NbTaC₂ (R3m)
functional: DFT (PBEsol)
density: 8.963 g/cm³
mean distance to the nearest neighbour: 2.074 Å
lattice constant a: 3.391 Å
lattice constant c: 16.62 Å
mean distance from the Ta site to its 4 nearest neighbours: 2.075 Å

WMo₃Se₈ (P6̄m2)
functional: rVV10
density: 7.153 g/cm³
mean distance to the nearest neighbour: 2.570 Å
lattice constant a: 3.355 Å
lattice constant c: 26.28 Å
mean distance from the Se site to its 3 nearest neighbours: 2.570 Å

CaAl₂ZrO₆ (R32)
functional: DFT (PBEsol)
density: 4.763 g/cm³
mean distance to the nearest neighbour: 1.932 Å
lattice constant a: 5.208 Å
lattice constant c: 12.52 Å
mean distance from the Ca site to its 12 nearest neighbours: 2.618 Å

GeBiSbTe₄ (I4̄m2)
functional: DFT (r2SCAN)
density: 6.583 g/cm³
mean distance to the nearest neighbour: 3.026 Å
lattice constant a: 6.142 Å
lattice constant c: 12.22 Å
mean distance from the Ge site to its 6 nearest neighbours: 3.036 Å